crystal; space group; theory; result
Cu1 K1 Se3 U1; No. 63; r²SCAN+rVV10; magnetisation μ0M 0.15 T
As1 Ge1 Zr1; No. 62; r2SCAN meta-GGA; "absolute value of eQV_zz/h at the germanium nucleus 85.4 MHz; maximum germanium nuclear quadrupole resonance (NQR) frequency 14.2 MHz; Vzz(As) 10.4 ×10²¹ V/m²; EFG asymmetry (As) 0.88; absolute value of eQV_zz/h at the arsenic nucleus 78.0 MHz; maximum arsenic nuclear quadrupole resonance (NQR) frequency 43.7 MHz"
Ge1 Pb4 Te5; No. 79; r²SCAN+rVV10; "shortest Ge–Te distance 2.77 angstrom; shortest Pb–Te distance 3.15 angstrom"
Ac1 K1 O3 Pt1; No. 12; HSE06 hybrid DFT; computed electronic band gap 2.07 eV
Au3 Ga1 La2; No. 25; r2SCAN meta-GGA; "ε2 at 3 eV excluding the intraband (Drude) term 6.4; ε2 at 5 eV excluding the intraband (Drude) term 7.1"
Mn1 Si1 Ti1; No. 189; r2SCAN meta-GGA; "L* (CIELAB colour) 76; CIELAB red-green coordinate a* 7; CIELAB yellow-blue coordinate b* 2; CIELAB chroma C* 8"
Ti3WNi2; P4/mmm; r2SCAN meta-GGA; "shortest Ti–Ni distance 2.58 angstrom; shortest Ti–W distance 2.68 angstrom"
Na2 Pu1 S4 Sr1; No. 10; r2SCAN meta-GGA; "effective density of states at the valence band edge at room temperature 1.5e+20 per cm³; splitting between the top valence band and the next same-spin band 0.00 eV; magnitude of the VBM offset between spin channels 0.35 eV"
B1 Cu2 Pt6; No. 225; r2SCAN meta-GGA; "elastic stiffness C11 306 GPa; elastic stiffness C12 189 GPa; elastic stiffness C44 34.3 GPa"
Ba2 Ge1 Ir1; No. 160; r²SCAN+rVV10; "mean Bader basin volume V_Bader of Ba 47.0 Å³; mean Bader basin volume V_Bader of Ir 29.9 Å³; mean Bader basin volume V_Bader of Ge 22.0 Å³"
Cs3 Mg2 Pb2 Rb1; No. 6; r2SCAN meta-GGA; "hole effective mass mh* at 10° to the [10−1] axis 1.6 m_e; hole effective mass along b 2.9 m_e; hole effective mass mh* at 12° to the [101] axis 4.7 m_e"
C4H14Al2N2O10P2; No. 14; HSE06 hybrid DFT; computed electronic band gap 7.16 eV